Simulation summary

Q: What does OFR2 give for AlGa2N2P in P3m1, #156?
A: The density of states N(E) averaged over approximately EF ± 0.2 eV is 0.073 states/eV per atom.

Task: estimate the rMS-RPBEl result for ZnPt2Mo in P4/mmm, #123.
Answer: density of states N(E) averaged over approximately EF ± 0.2 eV 0.504 states/eV per atom and mean magnitude of the group velocity on the Fermi surface 5.066 10⁵ m/s

Q: What does LDA (VWN) give for Al3Ni5 in Cmmm, #65 ((100) biaxial strain, ε = -1%)?
A: The density of states N(E) averaged over approximately EF ± 0.2 eV is 0.460 states/eV per atom.

Task: estimate the optB88-vdW result for PbZrTiSe6 in R3, #146.
Answer: density of states N(E) averaged over approximately EF ± 0.2 eV 0.729 states/eV per atom

Task: estimate the HISS result for CoPdNi4 in P3m1 (+2.4% uniaxial strain along [11-20], other dimensions held) (remark: doubtful: the cell isn't fully relaxed).
Answer: density of states N(E) averaged over approximately EF ± 0.2 eV 0.280 states/eV per atom, spin polarization near EF -21.06 %, largest on-site spin moment 1.974 Bohr magnetons, strain energy per atom -49.18 meV/atom and uniaxial stress (tension positive) 4.926 GPa

Q: What does r2SCAN+rVV10 give for Co4AlNb in F-43m, #216?
A: The density of states N(E) averaged over approximately EF ± 0.2 eV is 1.164 states/eV per atom.

Q: What does PBEsol give for D019 Mn3Ge (uniaxially strained by -1.5% along [0001])?
A: The density of states N(E) averaged over approximately EF ± 0.2 eV is 1.274 states/eV per atom, the spin polarization near EF is 53.35 %, the largest on-site spin moment is 1.438 Bohr magnetons, the strain energy per atom is 2.776 meV/atom and the uniaxial stress (tension positive) is -5.300 GPa.
Experimentally, unstrained Mn3Ge (D0_19, P63/mmc) has an ordered moment of 2.4 μB (for Mn, 77 K, composition Mn3.4Ge).

Task: estimate the HSE06 result for V2W2C3 in Imm2.
Answer: density of states N(E) averaged over approximately EF ± 0.2 eV 0.393 states/eV per atom

Q: What does optB88-vdW give for Pd2Mo in I4/mmm, #139 (constrained to the TaPd2 lattice)?
A: The density of states N(E) averaged over approximately EF ± 0.2 eV is 1.001 states/eV per atom and the mean magnitude of the group velocity on the Fermi surface is 1.948 10⁵ m/s.

Task: estimate the optB88-vdW result for MoTa2Zr in P4/mmm, #123.
Answer: density of states N(E) averaged over approximately EF ± 0.2 eV 1.173 states/eV per atom and mean magnitude of the group velocity on the Fermi surface 3.990 10⁵ m/s

Task: estimate the PBEsol result for PdZnTi4 in Cmmm, #65 (remark: doubtful: the average over energy may be far from the value at the Fermi level itself, and can even change the other way).
Answer: density of states N(E) averaged over approximately EF ± 0.2 eV 0.652 states/eV per atom

Task: estimate the LDA result for Ga2In2Sb3As in P3m1, #156 ((0001) biaxial strain, ε = -1.5%).
Answer: density of states N(E) averaged over approximately EF ± 0.2 eV 0.088 states/eV per atom, strain energy per atom 4.744 meV/atom and ⟨σ∥⟩ (tension positive) -1.718 GPa

Task: estimate the N12 result for GaIr2Zn in Fm-3m, #225.
Answer: density of states N(E) averaged over approximately EF ± 0.2 eV 0.234 states/eV per atom and mean magnitude of the group velocity on the Fermi surface 9.967 10⁵ m/s

Task: estimate the v2-sregTM result for Pb2FeWO6 in Fm-3m (on the lattice of Ba2FeWO6).
Answer: density of states N(E) averaged over approximately EF ± 0.2 eV 0.275 states/eV per atom, spin polarization near EF -100 % and largest on-site spin moment 3.752 Bohr magnetons

Task: estimate the SG4 result for Cu2ScMg in P6_3/mmc, #194 (constrained to the MgLaCu2 lattice).
Answer: density of states N(E) averaged over approximately EF ± 0.2 eV 0.858 states/eV per atom

Q: What does PBEsol give for AuNi4Sc in F-43m, #216 (uniaxially strained by +1.2% along [111])?
A: The density of states N(E) averaged over approximately EF ± 0.2 eV is 1.070 states/eV per atom, the strain energy per atom is 1.384 meV/atom and the uniaxial stress (tension positive) is 2.893 GPa.

Task: estimate the HSE06 result for VS in Pnma (+2.25% shear strain between [001] and [100]).
Answer: density of states N(E) averaged over approximately EF ± 0.2 eV 0.393 states/eV per atom, strain energy per atom 2.189 meV/atom and σ_shear 2.299 GPa

Q: What does SCAN+rVV10 give for La2YSn in P4/mmm?
A: The density of states N(E) averaged over approximately EF ± 0.2 eV is 1.159 states/eV per atom and the mean magnitude of the group velocity on the Fermi surface is 3.254 10⁵ m/s.

Q: What does r2SCAN-L give for IrPtCu in P4/nmm?
A: The density of states N(E) averaged over approximately EF ± 0.2 eV is 0.681 states/eV per atom.

Task: estimate the r2SCAN result for InTa3 in P4/mmm, #123.
Answer: density of states N(E) averaged over approximately EF ± 0.2 eV 0.530 states/eV per atom and mean magnitude of the group velocity on the Fermi surface 3.993 10⁵ m/s

Q: What does HSE06 give for RhCu2Al2 in Cm (on the lattice of AgCu2Al2)?
A: The density of states N(E) averaged over approximately EF ± 0.2 eV is 0.259 states/eV per atom.

Task: estimate the HSE06 result for LaAu2Zn2B in P4/mmm.
Answer: density of states N(E) averaged over approximately EF ± 0.2 eV 0.489 states/eV per atom

Task: estimate the LDA result for Ba2PdCuSb2 in P-6m2.
Answer: density of states N(E) averaged over approximately EF ± 0.2 eV 0.383 states/eV per atom

Task: estimate the HSE06 result for NiIr5 in P4/mmm, #123 ((110) biaxial strain, ε = -2%).
Answer: density of states N(E) averaged over approximately EF ± 0.2 eV 0.644 states/eV per atom, strain energy per atom 23.38 meV/atom and ⟨σ∥⟩ (tension positive) -14.49 GPa

Task: estimate the WC result for Mo4Ti2Nb3 in P-3m1, #164 (remark: doubtful).
Answer: density of states N(E) averaged over approximately EF ± 0.2 eV 1.033 states/eV per atom

Q: What does PBEsol give for GaIr2W in P4/mmm, #123 (constrained to the TaIr2Ga lattice)?
A: The density of states N(E) averaged over approximately EF ± 0.2 eV is 0.321 states/eV per atom, the mean magnitude of the group velocity on the Fermi surface is 6.805 10⁵ m/s, the Drude plasma energy ħω_p averaged over directions is 5.623 eV, the bare in-plane plasma frequency ωp,ab is 5.558 eV, the free-carrier plasma energy in the c direction is 5.749 eV and the direction-averaged ρλ is 13.11 10⁻¹⁶ Ω m².

Task: estimate the AM05 result for Sn2Cd2HgTe5 in Imm2, #44 (remark: doubtful).
Answer: density of states N(E) averaged over approximately EF ± 0.2 eV 0.279 states/eV per atom

Task: estimate the OFR2 result for GaLaMgCa in F-43m, #216.
Answer: density of states N(E) averaged over approximately EF ± 0.2 eV 0.525 states/eV per atom and mean magnitude of the group velocity on the Fermi surface 3.805 10⁵ m/s

Q: What does WC give for Si7C in P-4m2, #115 ((001) biaxial strain, ε = +0.5%)?
A: The density of states N(E) averaged over approximately EF ± 0.2 eV is 0.045 states/eV per atom.

Q: What does HSE06 give for Ga2CuPt4Y in P4/mmm, #123?
A: The density of states N(E) averaged over approximately EF ± 0.2 eV is 0.285 states/eV per atom.

Task: estimate the HSE12s result for Ni2SrAs2 in I4/mmm, #139 ((100) biaxial strain, ε = -1.5%).
Answer: density of states N(E) averaged over approximately EF ± 0.2 eV 0.349 states/eV per atom, strain energy per atom 4.331 meV/atom and ⟨σ∥⟩ (tension positive) -2.772 GPa

Q: What does OFR2 give for VTi2 in Cmcm, #63?
A: The density of states N(E) averaged over approximately EF ± 0.2 eV is 1.308 states/eV per atom.